At the HSE06 on r²SCAN geometries level, a Ga atom (bonded to 4 O; 3.86 Å from the defect) at an O vacancy (charge +2; the missing O was bonded to 3 Ga; nearest metals Ga at 2.0 Å, Ga at 2.2 Å, Ga at 2.3 Å, Ga at 3.2 Å and Ga at 3.9 Å) in a-InGaO (In:Ga = 1:5) (remark: such values missed their lab check; a learned potential made the glass) shows a ⁷¹Ga quadrupolar coupling constant C_Q of -18.9 MHz.
At the HSE06 on r²SCAN geometries (VASP) level, In_Si at the (0001) double Shockley stacking fault (2SSF) of type (6,2) in silicon carbide (SiC) (P6<sub>3</sub>mc) (4H host, Zhdanov sequence running toward the Si-terminated surface, -1 charge state, energy zero at its bulk hexagonal site on the polar SF's lower-energy side) (remark: not checked against measurements; uncertain by about 0.01 eV from the potential step across the fault) shows a relative energy of the site in a cubic-stacked layer 0.9 Å from the fault centre towards the anion-terminated face of 0.223 eV, a segregation energy in a cubic-stacked layer 1.6 Å from the fault centre towards the cation face of 0.154 eV and a segregation energy in a cubic-stacked layer 4.1 Å from the fault centre towards the cation face of 0.080 eV.
At the HSE06 ΔSCF on r²SCAN+rVV10 geometries level, a C atom (in C12H33HfN4; bonded to 2 H, N and C; C-N 1.48 Å, C-C 1.52 Å) of reacted Hf(NEtMe)4 (turned into C12H33HfN4 (with H from the slab, on O)) on non-crystalline Al<sub>2</sub>O<sub>3</sub> carrying 7.2 OH per nm² of surface (at a coverage of 0.45/nm²) (remark: its lab check passed, but had no case like this; one small patch, and a learned potential made the glass; the surface is metastable, as it has a lower form; other products may be lower) shows an E<sub>B</sub>(C 1s) (adsorbate-free surface E<sub>vac</sub> = 0, calibrated to one experimental line) of 291.34 eV.
According to transition-state theory on r²SCAN+rVV10, the reaction SiH4(g) → SiH3* + H* (dissociative adsorption) at the two atoms of one dimer (bare Si and bare Si) on clean Si(001)-2×1, strained by −1.5% in its plane (2.29 nm² cell) (remark: this method missed its lab check on barriers) has a lg(k/s⁻¹), adsorbed state → TS, at 800 °C of 10.8 and a lg(k/s⁻¹), adsorbed state → TS, at 1000 °C of 10.9.